Calculated properties

With r²SCAN, we obtain for the (110) facet of anatase HfO2 [I41/amd, no. 141] (5.6 Å film) a CBM depth below vacuum of 2.5 eV. When HfO2 (phase not stated) is measured, the electron affinity is 2.7 eV.

Calculations on the (001) facet of TlAt [Fm-3m, no. 225] (14.0 Å film) with r2SCAN+rVV10+SOC yield an ionization energy of 4.8 eV.

With HSE06, we obtain for a substitutional arsenic impurity at the silicon site in Nb2Cr3Si [P63/mmc, no. 194] (1 in 6) a near-Fermi-level density of states (DOS, window half-width ≈ 0.4 eV) of 0.337 states/eV per atom.

With HSE06, we obtain for a substitutional tin impurity at the zirconium site (next to 2 C and 4 N) in Hf3Zr3CN3 [P1, no. 1] (1 in 9) (remark: doubtful: it includes the strain energy of another functional's geometry) a ΔE_sub of 5.9 eV.